Computed values

[PBEsol on rescaled r2SCAN geometries] titanium monosilicide (space group Pnma, #62), S bound to the Si vacancy (remark: not checked against measurements): log10 of the vacancies per host atom needed to trap half of the S (100 °C) = -73.1, log10 of the vacancies per host atom needed to trap half of the S (400 °C) = -40.8, log10 of the vacancies per host atom needed to trap half of the S (800 °C) = -25.9
[rev-vdW-DF2] OH-terminated α-quartz SiO2(0001) with 9.7 geminal OH groups per nm², ordered monolayer of the aminosilane C10H16F9NSi (O-H* + R-SiMe2(NMe2) → O-SiMe2R* + HNMe2, R = 1H,1H,2H,2H-perfluorohexyl), packing density 3.25 molecules/nm², 2 per supercell: number of gauche bonds in the tails = 0 per cell, mean number of bonds to the surface = 1 per molecule, mean bond length from the molecule's Si to the surface's O = 1.69 Å
[HSE06 on r2SCAN geometries] indium zinc oxide (amorphous, 1 In per 3 Zn), Zn atom (bonded to 4 O; 3.89 Å from the defect) at interstitial H (charge -1; as a hydroxyl; nearest metals Zn at 2.4 Å, Zn at 2.4 Å, Zn at 2.7 Å, Zn at 2.8 Å and Zn at 2.9 Å) (remark: such values missed their lab check; a learned potential made the glass; it may ionize in a larger cell; metals trap two of the electrons, and in HSE06 such forms are almost never as stable as charge +1; includes a lasting rearrangement of the glass): quadrupole coupling C_Q of ⁶⁷Zn = 23.4 MHz
[r2SCAN-D4/SMD//B3LYP-D4] the aqueous cleavage of the Ge-O bond of Ge(OGeH3)(OH)2-OGeH3 (a cluster model of GeO2) by acid hydrolysis with H3O⁺, 3 further explicit waters, etchant at 1 mol/L, associative path (remark: this method missed its lab check; probably too high, as the hydronium must stay beside the bond): Gibbs energy of the reactant complex relative to the separated reactants (25 °C) = 13.0 kJ/mol, Gibbs energy of the first transition state relative to the separated reactants (Ge-O forms and H transfer, 25 °C) = 33.1 kJ/mol, Gibbs energy of the first intermediate relative to the separated reactants (adduct, 25 °C) = 30.7 kJ/mol, Gibbs energy of the second intermediate relative to the separated reactants (adduct, 25 °C) = 39.1 kJ/mol, Gibbs energy of the third transition state relative to the separated reactants (Ge-O breaks, 25 °C) = 41.6 kJ/mol, Gibbs energy of the product complex relative to the separated reactants (25 °C) = 21.7 kJ/mol